elementary step Rh(CH2CHCH2)(CH2CHCH)* + * → Rh(CH2CHCH2)* + CH2CHCH* on Rh(111); rev-vdW-DF2 (remark: the saddle has no imaginary mode on a rigid slab); d(Rh–C) at the transition state for the bond being cleaved 3.12 angstrom; q_Bader(ads) at the TS -0.15 e; zero-point vibrational energy correction to the forward reaction barrier -0.03 eV